Simulation summary

r²SCAN gives CaCu2In in Fm-3m a density ρ of 6.40 g/cc, a cohesive energy per atom of 3.21 eV/atom and a density of states at the Fermi level of 0.427 per eV per atom.

r²SCAN+rVV10 predicts that the BiKMg (001) surface in P4/nmm, no. 129 has a surface formation energy of 0.21 J/m^2.

r²SCAN+rVV10 predicts that CaIn2N4Sn in Pmn21, no. 31 has a formation enthalpy of -0.39 eV/atom.

r²SCAN predicts that BiLuO4 in P4/nbm, no. 125 has a high-frequency dielectric constant ε∞ (r2SCAN) of 5.75.

r²SCAN predicts that CaC3H3Br2 in P-3, no. 147 has an average volume per atom of 16.6 Å3/atom.

HSE06 gives BaCu2S4Ti in Ama2, no. 40 a theoretical min. direct gap of 2.44 eV and a theoretical fundamental gap including spin–orbit effects of 2.36 eV.

r²SCAN gives CaO7Ti3 in P21/m, no. 11 a shear modulus of 63 GPa and an E-modulus of 167 GPa.

r²SCAN predicts that a H interstitial defect (H(i)) in chalcopyrite-type LiN2P has a net cell magnetic moment change ΔM for one added H atom of 1 μB.

r²SCAN gives TlBa2F7 in P21/c a density ρ of 6.16 g/cc, an energy relative to competing phases of -30 meV/atom and a cohesive energy per atom of 4.61 eV/atom.

r²SCAN+U predicts that Mg5NiO6 in Amm2, no. 38 has a magnetization M of 0.00 Bohr magnetons per atom.

DD-RSH-CAM with spin-orbit coupling predicts that AsB2P in P-4m2, no. 115 has a theoretical bandgap difference (lowest direct − fundamental, DD-RSH-CAM) of 0.09 eV.

r²SCAN+rVV10 predicts that Li2PbCd13Se16 in I-42m has a formation enthalpy of -0.72 eV/atom.

r²SCAN predicts that Li8Mg in I4/mmm, no. 139 has a magnetization M of 0.00 Bohr magnetons per atom.

r²SCAN gives Cu2Ga9Ir4 in R3, no. 146 a density ρ of 10.79 g/cc, an energy relative to competing phases of 36 meV/atom, a cohesive energy per atom of 4.50 eV/atom and a density of states at the Fermi level of 0.29 per eV per atom.

r²SCAN gives LiLa4Zn3 in I4/mmm a shear modulus of 22 GPa and an E-modulus of 57 GPa.

r²SCAN gives AcTaO4 in P21/c an average volume per atom of 16.0 Å3/atom.